Computed values

LDA gives monoclinic Ca3Tl3SeS2Cl3 (No. 8) (-1% uniaxial strain along [100]) a theoretical band gap of 2.37 eV.

PET-OMat-S (machine-learned potential) gives tetragonal HfMoGa (No. 107) a bulk modulus of 154 GPa.

PBEsol+DMFT predicts that rhombohedral CaB2TiO6 (No. 167) has a largest lasting moment of a d shell in the paramagnet of 0.000 μB and a largest instantaneous moment of a d shell of 1.150 μB.

r2SCAN predicts that orthorhombic VGe3S8 (No. 71) (remark: not the ground state; doubtful) has a volume of 19.3 Å³/atom.